Computed values

[DFT-PBEsol] InPt5, (010)-oriented slab, thickness ≈ 8 Å, indexed as {110} in the underlying cubic cell, Au substituted for the outermost Pt: work function = 5.14 eV
[DFT-PBEsol] Hf3Al2, (100) film, about 11 Å thick: near-Fermi-level density of states (DOS, window half-width ≈ 0.2 eV) = 1.121 states/eV per atom
[r²SCAN+D4] (11-20)-oriented Zn2LaSrSi2 surface [P-3m1, trigonal], d_slab = 4.2 Å: work function = 3.08 eV
[DFT-PBEsol] ZnSr2SeO6 [Fm-3m, cubic]: enthalpy of formation = -1.88 eV/atom
[PBEsol+DMFT] L21 Co2FeGe, Pb at the Ge position (PbGe), doped with 25% lead: largest lasting magnetic moment of any d shell in the paramagnetic regime = 2.593 μB, maximum short-time (τ = 0) d-shell moment = 2.768 μB
[DFT-r2SCAN] AlCo5NbTi [Pmm2, orthorhombic], neutral Al-on-Nb antisite defect (AlNb), 32-atom simulation cell (remark: doubtful): mean radial displacement of the defect's first coordination shell (positive outward) = -0.032 angstrom, maximum displacement of a host atom from its unrelaxed position = 0.059 angstrom
[DFT-PBEsol] RuTa5, (010)-oriented slab, thickness ≈ 14 Å, indexed as {110} in the underlying cubic cell, Hf substituted for the outermost Ta: average nearest-neighbour interatomic distance = 2.764 angstrom, vertical height h between the lowest and highest atoms = 11.63 angstrom, distance from a substituted site to the nearest host atom in the film = 2.730 angstrom
[DFT-r2SCAN] ordered ZrPdCuGa0.5Al0.5 [P-4m2, tetragonal], neutral Pd-on-Cu antisite defect (PdCu), 32-atom simulation cell: mean radial displacement of the defect's first coordination shell (positive outward) = 0.033 angstrom, maximum displacement of a host atom from its unrelaxed position = 0.043 angstrom